{"formula": "Nb3SBr7", "sg": "#156", "xc": "r²SCAN+rVV10", "magnetic moment [μB/atom]": 0.00}
{"formula": "Bi2Se3", "sg": "Immm", "xc": "r²SCAN+rVV10", "magnetic moment [μB/atom]": 0.00}
{"formula": "PbGaBeAu2", "sg": "#129", "xc": "r²SCAN", "magnetic moment [μB/atom]": 0.00}
{"formula": "rubidium tetrachlorocuprate", "sg": "#64", "xc": "optB86b-vdW", "magnetic moment [μB/atom]": 0.00}
{"formula": "Na2MoO4", "sg": "Fd-3m", "xc": "r²SCAN+rVV10", "magnetic moment [μB/atom]": 0.00}
{"formula": "Pd3HgTlPb", "sg": "P-6m2", "xc": "r²SCAN", "magnetic moment [μB/atom]": 0.00}
{"formula": "VO2(ClO2)", "sg": "P21", "xc": "r²SCAN+rVV10", "magnetic moment [μB/atom]": 0.00}
{"formula": "PtPbF8", "sg": "#5", "xc": "r²SCAN", "magnetic moment [μB/atom]": 0.00}
{"formula": "Bi3LiS5", "sg": "#12", "xc": "r²SCAN+rVV10", "magnetic moment [μB/atom]": 0.00}
{"formula": "AlInPt", "sg": "#166", "xc": "r²SCAN", "magnetic moment [μB/atom]": 0.00}
{"formula": "Rb3I2", "sg": "#166", "xc": "rev-vdW-DF2", "magnetic moment [μB/atom]": 0.00}
{"formula": "Nb3Co2B6", "sg": "C2/m", "xc": "r²SCAN", "remark": "the magnetic order is undecided", "magnetic moment [μB/atom]": 0.00}
{"formula": "Cu12CsSe12", "sg": "#69", "xc": "r²SCAN+rVV10", "magnetic moment [μB/atom]": 0.00}
{"formula": "ZnAg2Zr", "sg": "#225", "xc": "r²SCAN", "magnetic moment [μB/atom]": 0.00}
{"formula": "AlRe2Ti", "sg": "#225", "xc": "r²SCAN", "magnetic moment [μB/atom]": 0.00}
{"formula": "Ti2ScB2O2", "sg": "#166", "xc": "r²SCAN+rVV10", "magnetic moment [μB/atom]": 0.00}
{"formula": "AgBTe2", "sg": "#122", "xc": "r²SCAN+rVV10", "magnetic moment [μB/atom]": 0.00}
{"formula": "SeS2", "sg": "R-3m", "xc": "rev-vdW-DF2", "magnetic moment [μB/atom]": 0.00}
{"formula": "HgCs2Se2", "sg": "#55", "xc": "r²SCAN+rVV10", "magnetic moment [μB/atom]": 0.00}
{"formula": "AlB2-type titanium diboride", "xc": "GGA-PBE", "magnetic moment [μB/atom]": 0.00}
{"formula": "TiZrN2I2", "sg": "#25", "xc": "r²SCAN+D4", "magnetic moment [μB/atom]": 0.00}
{"formula": "Pb4In3", "sg": "#166", "xc": "DFT-LDA", "magnetic moment [μB/atom]": 0.00}
{"formula": "TeF5", "sg": "#1", "xc": "r²SCAN+D4", "magnetic moment [μB/atom]": 0.00}
{"formula": "HgF2", "sg": "Pnma", "xc": "r²SCAN+D4", "magnetic moment [μB/atom]": 0.00}
{"formula": "NbI2Cl3", "sg": "#59", "xc": "rev-vdW-DF2", "magnetic moment [μB/atom]": 0.00}
{"formula": "Zr3C2Bi2", "sg": "#166", "xc": "r²SCAN+rVV10", "magnetic moment [μB/atom]": 0.00}
{"formula": "Pb3Sr", "sg": "#221", "xc": "r²SCAN", "magnetic moment [μB/atom]": 0.00}
{"formula": "Cu2CaSiSe4", "sg": "#23", "xc": "r²SCAN", "magnetic moment [μB/atom]": 0.00}
{"formula": "Hf2PS", "sg": "#187", "xc": "r²SCAN", "magnetic moment [μB/atom]": 0.17}
{"formula": "PtSi2P2", "sg": "#4", "xc": "r²SCAN", "magnetic moment [μB/atom]": 0.00}
{"formula": "WCd3Cu4S8", "sg": "#119", "xc": "r²SCAN", "magnetic moment [μB/atom]": 0.00}
{"formula": "CdLiBSe3", "sg": "#9", "xc": "r²SCAN", "magnetic moment [μB/atom]": 0.00}